Computed values

At the r2SCAN+rVV10 level, a C atom (in C10H18HfNO; bonded to 3 H and C; one of 2 alike) of the adsorbed product of the step O-Hf(C5H5)(NMe2)2* + iPrOH → O-Hf(C5H5)(NMe2)(OiPr)* + HNMe2 (earlier: HfCp(NMe2)3 binds at O-H and loses NMe2 as HNMe2) on α-cristobalite SiO2(101) with 4.9 Q³ silanols/nm² (coverage 0.61 × 10¹⁴ cm⁻²) (remark: the product may have lower forms) shows a bond distance R(C–H) of 1.09 angstrom, a bond distance R(C–C) of 1.52 angstrom and a height h above the top non-H atom of the adsorbate-free slab of 1.3 angstrom.